vdW-DF2 predicts that adsorbed ClF3 on clean RuAl(110) (coverage 1.00 per nm², reacted: split into Cl (on Al and Ru), F (on Al and Ru) and 2 × F (on Al), 3 Cl-F bonds opened) has a shortest bond from adsorbate F to surface Al of 1.75 Å.

r²SCAN+rVV10 gives adsorbed HF on a bare α-Al2O3 (1-102) surface (coverage 0.82 per nm², reacted: split into F (on Al) and H (on O), 1 F-H bond opened) a shortest bond from adsorbate F to surface Al of 1.72 Å, a shortest bond from adsorbate H to surface O of 0.99 Å and a shortest hydrogen bond (O-H···F, from the surface's H to the acceptor) of 1.75 Å.

r²SCAN+rVV10 gives XeF2 adsorbed on bare NiAl(110) (coverage 1.08 per nm², reacted: split into Xe (unbound) and 2 × F (on Al), 2 Xe-F bonds opened) a shortest bond from adsorbate F to surface Al of 1.87 Å.

r²SCAN+rVV10 predicts that atomic fluorine adsorbed on the AlN(10-10) surface with one NH2 on each topmost Al atom and one H on each topmost N atom (coverage of 1.08 nm⁻²) has a shortest bond from adsorbate F to surface Al of 1.75 Å and a shortest hydrogen bond (N-H···F, from the surface's H to the acceptor) of 1.85 Å.